Computed values

Compound, Space group, Theory, Wavenumber of the lowest-lying optical phonon at the Brillouin zone centre (negative if imaginary) [1/cm]
ZrFe2Ga, Fm-3m, DFT (r2SCAN), 97.43
ordered In0.25Ga0.5Al0.25As, P-42m, hybrid DFT (HSE06), 66.92
Mg3Sn3S4Se2, P3m1, PET-OMat-S (machine-learned potential), 39.67
BaAu2SnO2Se2, C2, hybrid DFT (HSE06), 29.58